crystal	symmetry	case	method	remark	result
BaPd5Au7	C2	neutral gold vacancy (next to 8 Au, 1 Ba and 5 Pd), calculated in a cell of 26 atoms	r2SCAN+SOC	-	density of states within about 0.4 eV of the Fermi level 0.498 states/eV per atom
Ni4CuAg2	Cmcm	-	DFT-PBEsol	-	density of states within about 0.4 eV of the Fermi level 1.097 states/eV per atom; spin polarisation near the Fermi level -55.13 %; largest spin moment on one atom 0.570 μB; energy of mixing from Ni4Cu3 and Ni4Ag3 in the I4/mmm structure 34.91 meV/atom
La2Ag3Cu2	C2/m	neutral La vacancy, 28-atom cell	DFT-r2SCAN	-	mean outward shift of the defect site's first shell of neighbours -0.073 Å; largest shift of a host atom 0.298 Å
(1 1 0) Cr4Al surface	I4/m	9.0 Å thick	DFT-PBEsol	-	mean distance to the nearest neighbour 2.316 Å; distance between the film's outermost nuclei 8.036 Å; shortest distance between two atoms 2.117 Å
Cs2Rb2RhO4	Cm	-	WC	-	net magnetic moment 0.33 μB per atom
Sr2MgIn7	P-4m2	Sn substituting for In (site 2 of 5), 1 in 28	DFT-HSE06	-	density of states within about 0.4 eV of the Fermi level 0.252 states/eV per atom
Y2GaSnGe	P21/m	neutral gallium vacancy, calculated in a cell of 30 atoms	HISS	-	density of states within about 0.4 eV of the Fermi level 0.383 states/eV per atom
SrMoNiP2	I-4m2	neutral strontium vacancy, calculated in a cell of 25 atoms	DFT-HSE06	-	density of states within about 0.4 eV of the Fermi level 0.392 states/eV per atom
AuCu2Zn	I-4m2	(100) surface, 3.8 Å film	DFT-HSE06	doubtful: it includes the strain energy of another functional's geometry	surface energy 1.23 J/m²
Hf2ZrSnS8	C2/m	-	HSE06+D3(BJ)	doubtful: it includes the strain energy of another functional's geometry	formation energy -1.53 eV per atom
La2GaAl5	Amm2	-	r2SCAN+SOC	doubtful: it includes the strain energy of another functional's geometry	formation energy -0.52 eV per atom
Ta2W2Mo	R-3m	(10-11) surface, 11.3 Å film	DFT (LDA)	-	density of states within about 0.2 eV of the Fermi level 0.849 states/eV per atom